{"formula": "KClF", "sg": "I4/mmm", "xc": "DFT-r2SCAN", "direction-averaged optical dielectric constant": 2.505, "long-wavelength index of refraction (isotropic average)": 1.583, "signed birefringence (n_ε − n_ω)": 0.425}
{"formula": "K2CsH6N3", "sg": "Cm, No. 8", "xc": "DFT-PBEsol", "direction-averaged optical dielectric constant": 2.836, "long-wavelength index of refraction (isotropic average)": 1.684}
{"formula": "CaGeTeSe", "sg": "P2/m, No. 10", "xc": "DFT-r2SCAN", "direction-averaged optical dielectric constant": 10.83, "long-wavelength index of refraction (isotropic average)": 3.291}
{"formula": "ordered Ba0.5Sr1.5MgAs2", "sg": "Cm, No. 8", "case": "+1.5% uniaxial strain along [001]", "xc": "DFT-PBEsol", "remark": "doubtful", "direction-averaged optical dielectric constant": 9.128, "long-wavelength index of refraction (isotropic average)": 3.021}
{"formula": "GaInO3", "sg": "Pcca, No. 54", "case": "on the lattice of BiGaO3", "xc": "DFT-PBEsol", "remark": "doubtful", "direction-averaged optical dielectric constant": 5.486, "long-wavelength index of refraction (isotropic average)": 2.342}
{"formula": "CoSrO6Cl", "sg": "P312, No. 149", "xc": "DFT-PBEsol", "remark": "doubtful", "direction-averaged optical dielectric constant": 6.795, "long-wavelength index of refraction (isotropic average)": 2.607}
{"formula": "GaNaFr2F6", "sg": "Fm-3m, No. 225", "xc": "r2SCAN+D3(BJ)-ATM", "direction-averaged optical dielectric constant": 2.384, "long-wavelength index of refraction (isotropic average)": 1.544, "signed birefringence (n_ε − n_ω)": 0.000}
{"formula": "CsKAuSb", "sg": "P21/m", "xc": "DFT-PBEsol", "remark": "doubtful", "direction-averaged optical dielectric constant": 7.761, "long-wavelength index of refraction (isotropic average)": 2.786}
{"formula": "HfCa6Se2S6", "sg": "Fm-3m, No. 225", "xc": "AK13", "direction-averaged optical dielectric constant": 4.199, "long-wavelength index of refraction (isotropic average)": 2.049, "signed birefringence (n_ε − n_ω)": 0.000}
{"formula": "ordered Cs0.6Li0.4Cl", "sg": "Imm2, No. 44", "case": "on the lattice of Cs3Li2Br5", "xc": "DFT-r2SCAN", "direction-averaged optical dielectric constant": 2.395, "long-wavelength index of refraction (isotropic average)": 1.548}
{"formula": "ordered RbMgP0.5Sb0.5", "sg": "P4mm, No. 99", "xc": "BLYP", "remark": "doubtful", "direction-averaged optical dielectric constant": 7.159, "long-wavelength index of refraction (isotropic average)": 2.676}
{"formula": "SrAl2O4", "sg": "C2", "expt.": "SrAl2O4 (P21): refractive index 1.649 (at 589 nm, least principal value)", "xc": "r2SCAN+D3(BJ)", "direction-averaged optical dielectric constant": 2.752, "long-wavelength index of refraction (isotropic average)": 1.659}
{"formula": "InAgSe2O8", "sg": "C2/m, No. 12", "xc": "DFT-PBEsol", "remark": "doubtful", "direction-averaged optical dielectric constant": 3.870, "long-wavelength index of refraction (isotropic average)": 1.967}
{"formula": "MgCa2AsClI2", "sg": "Pm, No. 6", "xc": "DFT-PBEsol", "remark": "doubtful", "direction-averaged optical dielectric constant": 4.295, "long-wavelength index of refraction (isotropic average)": 2.072}
{"formula": "LaCuOTe", "sg": "P4/nmm", "xc": "DFT-PBEsol", "remark": "doubtful", "direction-averaged optical dielectric constant": 9.347, "long-wavelength index of refraction (isotropic average)": 3.057}
{"formula": "ordered SrBa0.5Ca0.5MgPAs", "sg": "Cm, No. 8", "xc": "DFT-PBEsol", "remark": "doubtful", "direction-averaged optical dielectric constant": 8.837, "long-wavelength index of refraction (isotropic average)": 2.973}